DFT results

r2SCAN+rVV10 run on amorphous HfO₂ surface with an OH density of 6.7 nm⁻², inhibitor layer of iodoethane (bound by EtI → C2H5* + I*), slab cell with a surface area of 1.19 nm² (remark: this method missed its lab check on layers' densities and losses; one patch of a glass that a learned potential made) finished: number of molecules per unit area at saturation (until sites run out or further molecules gain over 0.5 eV less than the first) = 1.7 molecules per nm²
r2SCAN+rVV10 run on Si0.5Ge0.5(100), with OH on each dimer's Si and H on its Ge, on alternate sides of the row, etch step (*Ge)2(*GeH)Si(OH) + HBr(g) → (*Ge)2(*GeH)SiBr + H2O(g) (HBr replacing OH), at the Si that starts bonded to O at 1.66, Ge at 2.39, Ge at 2.39 and Ge at 2.46 Å, whose 1.66 Å bond breaks, 1.22 nm² cell (remark: one random arrangement of the alloy; so low a frequency is only rough) finished: TS imaginary frequency (lower bound) = 69 1/cm
RPBE on r2SCAN geometries run on Al₃Ti [I4/mmm], vacancy-mediated migration of cobalt, occupying the Al lattice site, associated with a missing Al atom finished: magnetic moment of Co at the transition state = 1.29 μB
RPBE ΔSCF on r2SCAN+rVV10 geometries run on clean Cu(111), Si atom (in H2ISi; bonded to 2 H and I, and to 3 Cu of the surface) of reacted SiH2I2 (split into H2ISi (on Cu) and I (on Cu)), surface concentration Γ = 1.14 nm⁻² (remark: not checked against measurements; other products may be lower) finished: work-function-corrected Si 2p3/2 BE shift (adsorbate-free surface Φ added) relative to Si coordinated by 2 H and 2 I in gas-phase SiH₂I₂ = -3.30 eV
rev-vdW-DF2 run on the reaction AlCpCl* → Al(Cp)* + Cl* on Al/Co-terminated CoAl(110) (remark: this method puts whole depositions too far uphill) finished: energy change of the surface reaction, each species adsorbed on its own = 0.34 eV
RPBE//rev-vdW-DF2 run on CH₃C(O)CHCCH₂ on Si-terminated NiSi₂(111) (remark: the same calculation in rev-vdW-DF2 missed its lab check) finished: binding energy to the surface (negative if bound) = -1.54 eV, ΔEf (vs. CH₄(g), H₂O(g), H₂(g)) = 6.22 eV
PBEsol + dilute-defect thermodynamics with r2SCAN vibrations run on Al₃Pt₂ [P3̄m1], V_Al, site symmetry 3m., multiplicity 2 (remark: the same calculation in r2SCAN missed its lab check on diffusion in compounds) finished: base-10 logarithm of the equilibrium number of defects per lattice site at 400 °C in the stoichiometric compound = -16.6, lg cd at thermal equilibrium, 400 °C, +0.2 at.% Al off stoichiometry, cd per lattice site = -20.4, lg cd at thermal equilibrium, 400 °C, +0.2 at.% Pt off stoichiometry, cd per lattice site = -12.4
RPBE//rev-vdW-DF2 run on H₂O* + Cl* -> HCl* + OH* step on the Si-terminated Mo₃Si(110) slab finished: activation barrier with respect to the separately adsorbed reactants = 0.61 eV
GGA-PBEsol run on LaRh3Si2 [P6/mmm] (remark: not checked against measurements; the lattice has imaginary phonons at 295 K in one or more functionals) finished: spin-summed Fermi surface area = 18.4 Å⁻², mean Fermi velocity vF = 7.82 ×10⁵ m/s, density of states at the Fermi level = 0.258 states/(eV atom)
PBE0-D3(BJ)//ωB97X-D3(BJ) run on O-loss channel forming SeO⁻ in DEA to gaseous SeO₂ (remark: not checked against measurements) finished: 0 K thermochemical limit for the reaction = 2.50 eV
r2SCAN+rVV10 run on amorphous SiO₂ film surface carrying 4.1 fluorine atoms per nm², reaction Si* + F* + SiH4(g) → SiH* + SiH3F(g) at a top Si atom (originally bonded to 3 O and 1 F), A = 1.45 nm² per surface cell (remark: not checked against measurements; one patch of a glass that a learned potential made) finished: ΔE_uptake of the ligand = 0.30 eV
r²SCAN run on AlOs [Pm3̄m], nitrogen interstitial migration, at the highest-energy saddle point for 3D diffusion, N coordinated by 3 Al and 2 Os finished: lower local-mode energy ħω_⊥ of nitrogen transverse to the path (frozen host) = 83 meV, higher vibrational energy ħω of N perpendicular to the migration path (host atoms fixed) = 86 meV
ωB97M-V//ωB97X-D3(BJ) run on gaseous TaEt, name: ethyltantalum finished: electronic energy of the S = 2 state relative to the S = 1 state = 0.51 eV
B2GP-PLYP-D3(BJ)//ωB97X-D3(BJ) run on the gas-phase dissociation CH2F → CH2 + F (remark: not checked against measurements) finished: bond dissociation energy D_0 = 5.09 eV
r2SCAN+rVV10 run on stack of α-In2Se3 (fourfold side up), α-In2Se3 (fourfold side down) and α-In2Se3 (fourfold side down) (bottom to top) in AcBbA CbBaC AbBcA stacking, stacking listed bottom to top, anions in uppercase (remark: not checked against measurements; rough, as the gap is nearly or fully closed) finished: VBM with respect to the top-side vacuum level (at 0.30 of the way from Γ to M) = -6.705 eV, projected weight of the highest-energy valence band state on layer 1 from the bottom = 0.00 %, projected weight of the highest-energy valence band state on layer 2 from the bottom = 0.00 %, projected weight of the highest-energy valence band state on layer 3 from the bottom = 100 %, energy of the conduction band bottom at the zone centre with the top-side vacuum level set to zero = -6.695 eV, layer-projected weight of the conduction band minimum (CBM) on layer 1 from the bottom = 43 %
PBEsol on r2SCAN geometries run on monoclinic ZrO₂(010) slab contacted on both sides by TiN(001), with a surplus of 5.5 O atoms nm⁻², interstitial O (1.8 Å into the monoclinic ZrO2(010) from the electrode's outer plane; nearest its centre are O at 0.0 Å, Ti at 1.8 Å and Zr at 2.0 Å) in a stack (remark: atoms' shifts narrowly missed their lab check; one small model of the interface; includes a wider rearrangement of the stack) finished: defect-induced initial-state O 1s core-level shift for one atom 2.9 Å from the defect center = -0.03 eV, defect-induced initial-state O 1s core-level shift for one atom 3.0 Å from the defect center = -0.02 eV, defect-induced initial-state N 1s core-level shift for one atom 3.0 Å from the defect center = -0.14 eV, defect-induced initial-state N 1s core-level shift for one atom 3.1 Å from the defect center = -0.21 eV, defect-induced initial-state Ti 2p binding-energy shift for one atom 3.3 Å from the defect center (lower-valued of 2 site types at that distance) = -0.15 eV, defect-induced initial-state Ti 2p binding-energy shift for one atom 3.3 Å from the defect center (higher-valued of 2 site types at that distance) = 0.11 eV
r2SCAN-D4//ωB97X-D3(BJ) run on gas-phase dissociative electron attachment e⁻ + SiMe2(OSiMe3) → SiMe(OSiMe3)⁻ + CH3 (remark: not checked against measurements) finished: 0 K thermochemical limit for the reaction = 2.00 eV
r2SCAN (VASP) run on AsGa [F4̄3m], substitutional C on the Ga site at the (111) intrinsic stacking fault, charge state +1 (remark: not checked against measurements; uncertain by about 0.005 eV from the potential step across the fault) finished: dopant segregation energy at the site closest to the fault plane, taken from the side of the polar fault with the lower dopant energy, negative values meaning segregation is favored = 0.010 eV, minimum segregation energy over sites near the planar fault, for the side of the polar fault on which the defect has the lower energy, negative if bound to the fault = -0.027 eV
B2GP-PLYP-D3(BJ)//ωB97X-D3(BJ) run on gas-phase dissociation Ni(NMe2)2 → Ni(NMe2) + NMe2 (remark: not checked against measurements; a ground state's spin is unsure; spin-contaminated; an electronic state is unsure) finished: bond dissociation energy D_0 = 3.30 eV
r²SCAN run on MoN [Pnma], vacancy-mediated migration of silver, replacing molybdenum, paired with a molybdenum vacancy, with b < c < a (remark: a structure wasn't relaxed in its final electronic state) finished: QTAIM (Bader) net atomic charge of Ag at the saddle point = 0.56 e, magnetic moment of Ag at the transition state = 0.02 μB, relaxation volume ΔV_rel at the transition state = 3.8 Å³, shortest Ag-N interatomic distance at the saddle point = 2.22 Å, shortest Ag-Mo interatomic distance at the saddle point = 2.68 Å
CCSD(T)//ωB97X-D3(BJ) run on Cl⁻ production by DEA to gas-phase CoCl₂(PH₃) with CoCl(PH₃) as the neutral fragment (remark: not checked against measurements) finished: 0 K thermochemical limit for the reaction = -0.08 eV
r²SCAN run on amorphous In-Ga-Zn-O (In:Ga:Zn = 3:1:1), Ga atom (neighbours O at 1.86, 1.93, 1.96 and 2.04 Å; nearest metal Zn at 2.90 Å; 1.7 Å from the defect) at an O vacancy (charge +1; the missing O was bonded to 3 In and 1 Ga; nearest metals Ga at 1.7 Å, In at 2.2 Å, In at 2.5 Å, In at 2.9 Å and In at 3.4 Å) (remark: a learned potential made the glass; this form is never the stable one in HSE06) finished: s-orbital spin population in the atom's PAW sphere = 0.040 electrons, p-orbital spin population in the atom's PAW sphere = 0.054 electrons, spin-up minus spin-down d occupation in the atom's PAW sphere = 0.010 electrons
harmonic transition-state theory on optB88-vdW//rev-vdW-DF2 run on dissociation of adsorbed cyclo[C(C)CHCHCHCH] into cyclo[C(C)CCHCHCH]* and H* on Ir(111) (remark: the same calculation in rev-vdW-DF2 missed its lab check on barriers) finished: log10 of the forward rate coefficient in s⁻¹ at 200 °C = 4.9, log10 of the forward rate coefficient in s⁻¹ at 300 °C = 6.5, log10 of the forward rate coefficient in s⁻¹ at 400 °C = 7.6, log10(k_rev/s⁻¹) at 300 °C, per site at unit coverages = 7.1
rev-vdW-DF2 run on As in place of one Si atom 0.4 Å below the Sc-terminated ScSi(010) surface, axes c < a < b finished: vertical position of As above the clean surface's outermost atoms = 0.16 Å, As displacement from the ideal lattice site = 0.56 Å, distance between As and the closest Sc atom = 2.70 Å, distance between As and the closest Si atom = 2.95 Å, net charge on arsenic (Bader partitioning) = -1.35 e, largest host-lattice atomic displacement u_max = 0.07 Å
ωB97M-V//ωB97X-D3(BJ) run on the gas-phase protolysis Ir(C2H4)2Cp + CH3OH → Ir(C2H4)2(CH3O) + CpH (remark: this method missed its lab check on activation energies; the saddle lies below the separated products) finished: activation enthalpy at 298 K relative to the separated reactants on the singlet surface = 127.4 kJ/mol
rev-vdW-DF2 run on BN on Si-terminated C54-TiSi₂(111) (remark: the surface itself rearranges) finished: q_Bader(ads) = -2.06 e, adsorption-induced work function shift Δφ for a surface area of 1.36 nm² per adsorbate = 0.01 eV, highest harmonic wavenumber of the adsorbate = 1192 1/cm
harmonic transition-state theory on r2SCAN+rVV10//rev-vdW-DF2 run on the reaction SiH4* + F* → SiH3* + HF* on Ru/Si-terminated CsCl-type RuSi(110) (remark: the same calculation in rev-vdW-DF2 missed its lab check on barriers) finished: log10(kf/s⁻¹) at 200 °C, per site at unit coverages = -0.6, log10(kf/s⁻¹) at 300 °C, per site at unit coverages = 1.8, log10(kf/s⁻¹) at 400 °C, per site at unit coverages = 3.5, log10(k_rev/s⁻¹) at 300 °C, per site at unit coverages = 8.5
ωB97M-V/SMD//B3LYP-D4 with no outer waters run on aqueous [Cu(SO₃)(H₂O)]⁻ ion, linear, singlet, ligand bound by 1 S; ligand, in any protonation state: sulfite finished: ε_HOMO = -8.386 eV, E_LUMO (possibly a diffuse state) = 0.663 eV, solvation free energy (continuum model) = -452.4 kJ/mol, dipole moment (origin at the center of mass) = 21.18 D
HSE06-D3(BJ)//r2SCAN+rVV10 run on clean AlN(10-10), reaction AlCH3(g) → AlCH3* (adsorption of a growth species), 1.23 nm² cell (remark: not checked against measurements) finished: E_ads (negative for exothermic adsorption) = -3.16 eV
ωB97X-D3(BJ) run on gaseous GaMe(OSiMe3)⁻, singlet, anion of: methyl(trimethylsiloxo)gallium finished: ZPE correction = 4.047 eV
HSE06 ΔSCF on r2SCAN+rVV10 geometries run on OH-terminated amorphous Al₂O₃ (7.2 OH nm⁻²), N atom (bonded to 2 C and Si; accepting an H bond from O) of intact adsorbed SiMe2(NMe2)2, surface concentration Γ = 0.90 nm⁻² (remark: not checked against measurements; one small patch, and a learned potential made the glass; the surface is metastable, as it has a lower form) finished: ΔEb(N 1s) vs. N bound to 2 C and one Si in gaseous (CH3)2Si[N(CH3)2]2 = 0.98 eV
rev-vdW-DF2 run on the reaction CHCHCHCHCH* → CHCHCH* + C2H2* on Si-terminated MnP-type RhSi(011) (axes b < a < c) (remark: not checked against measurements) finished: energy change of the surface reaction, each species adsorbed on its own = -0.05 eV